First-principles data

phosphorus substituted on an Si site at the coincidence interface of Pnma NiSi(010) with Ta-terminated TaN(0001) in the WC structure (lowest-energy site, one solute atom per 1.42 nm², 5:19 surface unit cell match, twist angle 7.4°, TaN strain 3.5% and -3%) was studied in DFT (r2SCAN) (remark: an idealized interface, with no sites tried inside the TaN), where its smallest P-Ni spacing around the P solute equals 2.17 angstrom, its smallest P-Ta spacing around the P solute equals 2.51 angstrom, its smallest P-Si spacing around the P solute equals 2.82 angstrom, its Bader partial charge of the P impurity atom equals -0.79 e and its site volume of the P solute from Voronoi tessellation equals 12.5 Å³.